First-principles data

At the r2SCAN+SOC level, triclinic CaC2N2SeS [P-1, triclinic] (remark: doubtful: it relaxed to a cell whose proportions differ from the given one's by over 8%) shows a conduction-band effective mass of 1.44 m_e. According to r²SCAN, Zn5S4Te [I-4m2] has a conduction-band effective mass of 0.18 m_e. According to TASK, Cd4Zn2STe5 [P3m1] has a conduction-band effective mass of 0.21 m_e. According to LDA, orthorhombic Li9BiSb2 [Immm, orthorhombic] (remark: doubtful) has a conduction-band effective mass of 0.38 m_e. According to r2SCAN+SOC, orthorhombic BaSc2Te4 [Cccm, orthorhombic] (remark: doubtful) has a conduction-band effective mass of 1.24 m_e. According to AM05+U, orthorhombic PbTi2O5 [Pmmn, orthorhombic] (remark: doubtful) has a conduction-band effective mass of 1.48 m_e. According to r²SCAN, tetragonal ordered PbS0.5Se0.5 [I-42d, tetragonal] (remark: doubtful) has a conduction-band effective mass of 0.47 m_e. According to r²SCAN, monoclinic AlGaSTe2 [Cc, monoclinic] has a conduction-band effective mass of 0.37 m_e.